First-principles data

PBE0-D3(BJ)//ωB97X-D3(BJ) predicts that gaseous Ta(vinyl)F4 (name: tetrafluoro(vinyl)tantalum) (remark: not checked against measurements) has a vertical ionization energy of 11.10 eV, an adiabatic ionization potential of 9.67 eV, a vertical first electron affinity of 0.72 eV, an electron affinity (adiabatic) of 1.28 eV and a first VDE of the corresponding monoanion of 1.78 eV.